compound	symmetry	system	theory	remark	result	observed
Ta2NbP3	P-62m	-	GGA-PBEsol	-	density of states within about 0.2 eV of the Fermi level 0.359 states/eV per atom	-
BaReSbBi	I4/mmm, no. 139	-	GGA-PBE	doubtful	density of states within about 0.2 eV of the Fermi level 0.661 states/eV per atom	-
B31 nickel monosilicide	-	at 2 GPa	r²SCAN	-	density of states within about 0.2 eV of the Fermi level 0.256 states/eV per atom; melting point 1326 K	NiSi (MnP type, Pnma) at ambient pressure: melting point = 992 °C
Ga2NP	R3m, no. 160	at 3 GPa	DFT-LDA	-	density of states within about 0.2 eV of the Fermi level 0.078 states/eV per atom	-
Pt2Ge3	P-3m1, no. 164	-	WC	-	density of states within about 0.2 eV of the Fermi level 0.485 states/eV per atom	-
L11 NiCu	-	-0.8% uniaxial strain along [1-100]	rev-vdW-DF2	doubtful	density of states within about 0.2 eV of the Fermi level 0.782 states/eV per atom	-
TaGe2Sb	R3m, no. 160	-	GGA-PBE	-	density of states within about 0.2 eV of the Fermi level 0.575 states/eV per atom; mean Fermi velocity 3.602 10⁵ m/s	-
Cd3Al2Ge3C2	P-6m2, no. 187	at 3 GPa	WC	-	density of states within about 0.2 eV of the Fermi level 0.414 states/eV per atom	-
B2 ScCd	Pm-3m	-	DFT-LDA	-	density of states within about 0.2 eV of the Fermi level 1.159 states/eV per atom; mean Fermi velocity 2.925 10⁵ m/s	-
LaAg2In	Fm-3m	-1.5% biaxial strain in the (110) plane	r²SCAN	-	density of states within about 0.2 eV of the Fermi level 0.370 states/eV per atom; mean Fermi velocity 6.420 10⁵ m/s; energy relative to the unstrained cell 3.349 meV/atom; mean in-plane stress, positive in tension -1.560 GPa	-
GeSi7	R3, no. 146	-1.5% biaxial strain in the (0001) plane	rev-vdW-DF2	doubtful	density of states within about 0.2 eV of the Fermi level 0.112 states/eV per atom	-
TiMoIr3Co3	P-4m2, no. 115	-	GGA-PBEsol	-	density of states within about 0.2 eV of the Fermi level 0.680 states/eV per atom	-
CuHfTiAs3	Pmm2	-	DFT-LDA	-	density of states within about 0.2 eV of the Fermi level 0.455 states/eV per atom	-
AlAg	C2/m	-	GGA-PBE	-	density of states within about 0.2 eV of the Fermi level 0.227 states/eV per atom	-
Re2SSe3	P3m1, no. 156	on the lattice of W2SSe3	DFT-LDA	-	density of states within about 0.2 eV of the Fermi level 0.818 states/eV per atom	-
NiWMo2	Cmm2, no. 35	-	r²SCAN	-	density of states within about 0.2 eV of the Fermi level 0.731 states/eV per atom; mean Fermi velocity 4.778 10⁵ m/s	-
W2Ni3Co3	Amm2, no. 38	-	DFT-LDA	-	density of states within about 0.2 eV of the Fermi level 0.759 states/eV per atom	-
Sn7Si3	Imm2, no. 44	-	vdW-DF	-	density of states within about 0.2 eV of the Fermi level 0.555 states/eV per atom	-
NbMoO4	Cmmm, no. 65	at 2 GPa	GGA-PBE	-	density of states within about 0.2 eV of the Fermi level 0.561 states/eV per atom	-
Na3Sb	Pmm2	-	PBE+D3	doubtful	density of states within about 0.2 eV of the Fermi level 0.228 states/eV per atom; mean Fermi velocity 6.577 10⁵ m/s	-
TaWS4	-	ultrathin sheet	GGA-PBE	-	density of states within about 0.2 eV of the Fermi level 0.385 states/eV per atom	-
Pt3NiSi4	Pm	+2% biaxial strain in the (010) plane	GGA-PBE	-	density of states within about 0.2 eV of the Fermi level 0.302 states/eV per atom; energy relative to the unstrained cell 7.639 meV/atom; mean in-plane stress, positive in tension 4.017 GPa	-
CrVO4 (chromium vanadate)	Cmmm, no. 65	-2% uniaxial strain along [001]	GGA-PBEsol	-	density of states within about 0.2 eV of the Fermi level 0.348 states/eV per atom; spin polarisation near the Fermi level 91.68 %; largest spin moment on one atom 2.227 μB	unstrained CrVO4 (Cmcm): ordered moment = 2.1 μB (for Cr, 4.2 K)
TiNbO4	Cmmm	-	LAK	-	density of states within about 0.2 eV of the Fermi level 0.525 states/eV per atom	-
Co2NiSi6	Immm, no. 71	-	DFT-LDA	-	density of states within about 0.2 eV of the Fermi level 0.209 states/eV per atom	-
GaAl3S4	I-42m	at 7.5 GPa	rev-vdW-DF2	-	density of states within about 0.2 eV of the Fermi level 0.083 states/eV per atom	-
Si2CGe	Cm, no. 8	-1.5% biaxial strain in the (001) plane, other dimensions held	r²SCAN	-	density of states within about 0.2 eV of the Fermi level 0.310 states/eV per atom	-
AuScO2	P4/mmm, no. 123	on the lattice of AuAlO2	rVV10	-	density of states within about 0.2 eV of the Fermi level 0.535 states/eV per atom; mean Fermi velocity 2.388 10⁵ m/s	-
TaPtSe2Te2	P2/m, no. 10	-	vdW-DF2	-	density of states within about 0.2 eV of the Fermi level 0.660 states/eV per atom	-
Ni6InBi	Pmm2	-	rSCAN	doubtful	density of states within about 0.2 eV of the Fermi level 0.776 states/eV per atom	-
rock-salt AgF	Fm-3m	+1.2% uniaxial strain along [001]	DFT-LDA	doubtful	density of states within about 0.2 eV of the Fermi level 0.250 states/eV per atom	-
rock-salt zirconium nitride	Fm-3m, no. 225	-0.75% uniaxial strain along [001]	GGA-PBEsol	-	density of states within about 0.2 eV of the Fermi level 0.324 states/eV per atom; mean Fermi velocity 10.38 10⁵ m/s; energy relative to the unstrained cell 1.149 meV/atom; uniaxial stress, positive in tension -4.129 GPa	-